Calculated properties

Compound, Symmetry, Case, Functional, Result
In₄Al₂Sb₃As₃, P3m1, -, PBEsol, volume 29.5 Å³/atom
HfTi₃C₃Si, R3m, uniaxial [0001] strain of +0.5%, PBEsol, "density of states within about 0.2 eV of the Fermi level 0.292 states/eV per atom; energy relative to the unstrained cell 0.311 meV/atom; uniaxial stress, positive in tension 1.565 GPa"
TaV₆, I4/mmm, -, r2SCAN, density 8.252 g/cm³; mean distance to the nearest neighbour 2.601 Å; lattice constant a 3.032 Å; lattice constant c 21.30 Å; mean distance from the V site to its 8 nearest neighbours 2.613 Å
NpCuPO, P4/nmm, uniaxial [001] strain of +2.4%, BLYP+U, net magnetic moment 0.83 μB/atom